| formula | symmetry | method | remark | result | experiment |
|---|---|---|---|---|---|
| CLaN2O2Y | P3m1 | HSE06 | - | theoretical lowest direct bandgap 5.14 eV; theoretical energy gap including spin-orbit interaction 5.09 eV | - |
| Rb3IrF7 | Cm | HSE06 | - | theoretical lowest direct bandgap 2.26 eV | - |
| NdOSbZn | P4/nmm | HSE06 | 4f levels left out | theoretical lowest direct bandgap 0.83 eV | - |
| BaC4O4 | I4/mcm | HSE06 | - | theoretical lowest direct bandgap 4.26 eV; theoretical energy gap including spin-orbit interaction 4.15 eV | - |
| Sr2BiMgO6 | P21/c | HSE06 | - | theoretical lowest direct bandgap 0.29 eV | - |
| ZnC4O4·2H2O | C2/c | HSE06 | - | theoretical lowest direct bandgap 5.53 eV; theoretical energy gap including spin-orbit interaction 5.47 eV | - |
| rubidium dititanate | C2/m | HSE06 | - | theoretical lowest direct bandgap 5.15 eV; theoretical energy gap including spin-orbit interaction 5.15 eV | - |
| calcium nitride | R-3c | GW (G₀W₀@r²SCAN) | - | theoretical lowest direct bandgap 1.94 eV; quasiparticle residue at the top of the valence band 0.71; CBM quasiparticle weight Z 0.77 | Ca3N2 (α, anti-bixbyite, Ia-3): band gap = 1.55 eV |
| chalcopyrite cadmium tin phosphide | - | GW (G₀W₀@r²SCAN) | - | theoretical lowest direct bandgap 1.17 eV; quasiparticle residue at the top of the valence band 0.75; CBM quasiparticle weight Z 0.77; theoretical energy gap including spin-orbit interaction 1.16 eV; theoretical minimum direct band gap with spin-orbit coupling 1.16 eV | band gap = 1.17 eV (chalcopyrite), band gap = 1.17 eV (chalcopyrite, direct, lowest interband transition A) |
| C22H23ClN2O3 | P1 | HSE06 | - | theoretical lowest direct bandgap 4.17 eV; theoretical energy gap including spin-orbit interaction 4.11 eV | - |
| BF4H5O2 | P21/c | HSE06 | - | theoretical lowest direct bandgap 9.22 eV; theoretical energy gap including spin-orbit interaction 9.19 eV | - |
| C13H9I4N | P-1 | r²SCAN+rVV10 | - | theoretical lowest direct bandgap 1.70 eV; theoretical energy gap including spin-orbit interaction 1.49 eV | - |
| tin(IV) selenite | P21/c | GW (G₀W₀@r²SCAN) | - | theoretical lowest direct bandgap 6.22 eV; quasiparticle residue at the top of the valence band 0.78; CBM quasiparticle weight Z 0.82; theoretical energy gap including spin-orbit interaction 5.97 eV; theoretical minimum direct band gap with spin-orbit coupling 6.22 eV | - |
| AcAsCoO6 | C2 | r²SCAN+U | - | theoretical lowest direct bandgap 1.82 eV; theoretical energy gap including spin-orbit interaction 1.81 eV | - |
| C12H18O2S | P-1 | HSE06 | - | theoretical lowest direct bandgap 5.25 eV; theoretical energy gap including spin-orbit interaction 5.22 eV | - |
| K3CoF6 | C2/m | HSE06 | - | theoretical lowest direct bandgap 4.18 eV | - |
| Br6Cs2KU | Fm-3m | r²SCAN+U | - | theoretical lowest direct bandgap 2.32 eV; theoretical energy gap including spin-orbit interaction 2.05 eV | - |
| CrO6VW | P-31c | HSE06 | - | theoretical lowest direct bandgap 2.11 eV; theoretical energy gap including spin-orbit interaction 2.03 eV | - |
| As4Cu3La3 | I-43d | HSE06 | - | theoretical lowest direct bandgap 0.91 eV; theoretical energy gap including spin-orbit interaction 0.86 eV | - |
| Rb3MgNi2F9 | P-3m1 | r²SCAN+U | - | theoretical lowest direct bandgap 5.28 eV | - |
| SrCrTeO6 | P312 | HSE06 | - | theoretical lowest direct bandgap 2.92 eV; theoretical energy gap including spin-orbit interaction 2.92 eV | - |
| AgBrFRb | P-6m2 | HSE06 | - | theoretical lowest direct bandgap 3.20 eV; theoretical energy gap including spin-orbit interaction 2.75 eV | - |
| NaCuPd2F8 | P-1 | HSE06 | - | theoretical lowest direct bandgap 1.02 eV | - |
| Cl3O2Re | Pnnm | HSE06 | - | theoretical lowest direct bandgap 3.11 eV; theoretical energy gap including spin-orbit interaction 3.04 eV; theoretical minimum direct band gap with spin-orbit coupling 3.05 eV | - |
| As2BaCaO7 | P-1 | HSE06 | - | theoretical lowest direct bandgap 5.88 eV; theoretical energy gap including spin-orbit interaction 5.77 eV | - |
| Cl2Mn3O8Sr4 | I4/mmm | HSE06 | - | theoretical lowest direct bandgap 1.74 eV | - |
| MgNbVO6 | P42nm | HSE06 | - | theoretical lowest direct bandgap 2.24 eV; theoretical energy gap including spin-orbit interaction 2.24 eV | - |
| AgLiSe | Fddd | HSE06 | - | theoretical lowest direct bandgap 2.37 eV; theoretical energy gap including spin-orbit interaction 2.35 eV | - |
| Tl(H2S)(SH) | P-1 | HSE06 | - | theoretical lowest direct bandgap 3.02 eV; theoretical energy gap including spin-orbit interaction 2.81 eV; theoretical minimum direct band gap with spin-orbit coupling 2.88 eV | - |
| NaO5PbV | C2/c | HSE06 | - | theoretical lowest direct bandgap 2.85 eV; theoretical energy gap including spin-orbit interaction 2.86 eV; theoretical minimum direct band gap with spin-orbit coupling 2.86 eV | - |
| Cl6Ga2NaSc | P21/c | r²SCAN+rVV10 | - | theoretical lowest direct bandgap 3.10 eV | - |
| CdCsO9P3 | Pnma | HSE06 | - | theoretical lowest direct bandgap 6.58 eV; theoretical energy gap including spin-orbit interaction 6.42 eV | - |